Computed values

a-SiO2 (4.1 OH/nm²), band of the symmetric Ru-C stretch of CH bonded to two C and Ru (mixed with the Ru-O stretch of OH bonded to Ru and Si; one mode per cell) at the reacting site before the step O-H* + O-Ru(C5H5)* → (O)2Ru* + CpH (earlier: RuCp2 binds at O-H and loses Cp as CpH), supercell cross-section 1.5 nm²; rev-vdW-DF2 (remark: one small patch, and a learned potential made the glass); mean length of the stretching bonds: 2.117 Å
bare Mo(110) surface, band of the C-H stretch of CH3 bonded to N (the higher in wavenumber of 2 such; 2 modes per cell) at the reacting site before the step NMe2* → MeN=CH2* + H* (earlier: NMe2 is adsorbed alone), supercell cross-section 1.1 nm²; rev-vdW-DF2; mean length of the stretching bonds: 1.108 Å
a-InGaZnO4 (6.9 OH/nm²), band of the Ga-O stretch of O bonded to Ga and W (one mode per cell) at the reacting site before the step O-H* + O-WF5* → (O)2WF4* + HF (earlier: WF6 binds at O-H and loses F as HF), supercell cross-section 1.2 nm²; r2SCAN+rVV10 (remark: one small patch, and a learned potential made the glass); mean length of the stretching bonds: 1.900 Å; Cartesian force constant between the bond's two atoms (along the bond): 7.2 eV/Å²
bare Rh(111), band of the antisymmetric C-H stretch of CH3 bonded to three Rh (2 modes per cell) at the reacting site after the step InMe3 → InMe2* + Me*, 1.0 nm² cell; rev-vdW-DF2 (remark: the product may have lower forms); mean length of the stretching bonds: 1.124 Å
β-Si3N4(0001) with 6.0 NH2/nm² and 6.0 NH/nm², band of the antisymmetric Si-N stretch of N bonded to Hf and three Si (mixed with the Si-N stretch of NH bonded to Hf and Si; the lower in wavenumber of 2 such; one mode per cell) at the reacting site after the step N-Hf(NH2)(NMe2)2* + NH3 → N-Hf(NH2)2(NMe2)* + HNMe2 (earlier: Hf(NMe2)4 binds at N-H and loses NMe2 as HNMe2, then NH3 replaces the grafted group's NMe2 with NH2, releasing HNMe2), supercell cross-section 1.5 nm²; r2SCAN+rVV10 (remark: the product may have lower forms); mean length of the stretching bonds: 1.759 Å; Cartesian force constant between the bond's two atoms (along the bond): 13.9 eV/Å²; share of the named motion in the band: 42 %
half a monolayer of O in threefold-hollow sites on W(110), 2×1, band of the antisymmetric W-O stretch of O bonded to Si and three W (the lower in wavenumber of 2 such; one mode per cell) at the reacting site after the step SiMe3(NMe2) → SiMe3* + NMe2*, supercell cross-section 1.1 nm²; PBEsol (remark: the product may have lower forms); mean length of the stretching bonds: 2.257 Å
bare Al(111) surface, band of the Si-Al stretch of Al bonded to two Al, C, N and Si (one mode per cell) at the reacting site after the step SiMe3* → SiMe2* + Me* (earlier: SiMe3(NMe2) dissociates at its bond to NMe2), supercell cross-section 1.1 nm²; r2SCAN+rVV10 (remark: the product may have lower forms); mean length of the stretching bonds: 2.502 Å; Cartesian force constant between the bond's two atoms (along the bond): 5.8 eV/Å²; share of the named motion in the band: 45 %
hydroxylated monoclinic HfO2(001) slab carrying 7.6 bridging OH groups per square nanometer, band of the Mo-O stretch of O bonded to Mo (one mode per cell) at the reacting site after the step O-H* + O-MoO2Cl* → (O)2MoO2* + HCl (earlier: MoO2Cl2 binds at O-H and loses Cl as HCl), supercell cross-section 1.1 nm²; r2SCAN+rVV10 (remark: the product may have lower forms); mean length of the stretching bonds: 1.681 Å; Cartesian force constant between the bond's two atoms (along the bond): 50.8 eV/Å²